compound; case; method; remark; result
4H-SiC; complex of boron incorporated on the silicon sublattice and magnesium incorporated on the silicon sublattice, 4H polytype, charge -1, spin 1, on the quasi-cubic site of Si and the quasi-cubic site of Si, about C1 symmetry, nucleus: C with 3 Si at 1.83 Å and 1 Mg at 2.09 Å, 3.6 Å from the atom with the most spin; PBEsol on HSE06 geometries; the ground state is unsure; "isotropic ¹³C hyperfine coupling constant 4.00 MHz; b(¹³C) (where A∥ = a + 2b) 5.27 MHz; Voronoi spin population of the atom 0.114 electrons"
diamond (C); complex of substitutional boron and substitutional beryllium, charge 0, spin 1/2, about Cs symmetry, nucleus: C with 4 C at 1.50 to 1.55 Å, 1.5 Å from the atom with the most spin, mean of 2 alike; r2SCAN on HSE06 geometries; "probably depends on the cell's size; in a test radical the isotropic part was over 25% off the all-electron value"; "isotropic ¹³C hyperfine coupling constant -5.12 MHz; b(¹³C) (where A∥ = a + 2b) 2.56 MHz"